Simulation summary

amorphous In-Ga oxide (In:Ga = 1:5), Ga atom (bonded to 4 O; 3.55 Å from the defect) at an O vacancy holding one H (charge -1; as H on metal; the missing O was bonded to 3 Ga; nearest metals Ga at 1.8 Å, Ga at 1.8 Å, Ga at 2.6 Å, Ga at 3.4 Å and Ga at 3.5 Å) by DFT (r2SCAN) (remark: not checked against measurements; a learned potential made the glass; metals trap two of the electrons, and in HSE06 such forms are almost never as stable as charge +1; includes a lasting rearrangement of the glass; without the cell's charged background, about 0.2 eV higher per unit of positive charge; with the core hole its sign may differ) → initial-state contribution to the Ga 1s binding energy shift from the average over Ga atoms in the defect-free film 0.03 eV, initial-state contribution to the Ga 1s binding energy shift, referenced to the same atom with no defect present 0.03 eV